First-principles data

Crystal & Case & Functional & Remark & Highest Γ-point phonon frequency [cm^-1] \\
\hline
WC-type WN & +3.6% uniaxial strain along [1-100] & DFT-LDA & without LO-TO splitting & 489 \\